Computed values

Dy2O3 (Ia-3), Rh on Dy's site, on the 8a site with 6 O neighbours at a mean 2.28 Å by DD-RSH-CAM → shortest Rh–O bond length, q = 0 2.11 Å, distance of the Rh atom from the lattice site, charge 0 0.01 Å, shortest Rh–O bond length, q = -1 2.17 Å, distance of the Rh atom from the lattice site, charge -1 0.00 Å, shortest Rh–O bond length, q = -4 2.06 Å, distance of the Rh atom from the lattice site, charge -4 1.39 Å
rhombohedral barium metatitanate, Rh_Ba by r²SCAN → shortest Rh–O bond length, q = +2 1.92 Å, distance of the Rh atom from the lattice site, charge +2 0.98 Å, shortest Rh–O bond length, q = +1 1.93 Å, distance of the Rh atom from the lattice site, charge +1 0.98 Å, shortest Rh–O bond length, q = 0 2.00 Å, distance of the Rh atom from the lattice site, charge 0 1.39 Å